triclinic Ge3 N8 Si1 Zn4 in P1 (-1.2% uniaxial strain along [010]) was studied in r2SCAN+D3(BJ), where its mean electron mass equals 0.24 m_e. Within PBEsol+D3(BJ), CsBa2PI2 in P-6m2 (on the lattice of CsBa2PBr2) is found to have a mean electron mass of 0.46 m_e.